compound, space group, theory, remark, average electron effective mass [mₑ]
BaPtO3, P63mc, PBEsol, doubtful, 1.32
orthorhombic Cu2In3Ga3P4S4, "I222, no. 23", r2SCAN, -, 0.12
tetragonal ScGe2TaO8, "I-4m2, no. 119", vdW-DF2, -, 0.48
monoclinic Li3Lu3SeS5, "Cm, no. 8", r2SCAN, doubtful, 0.44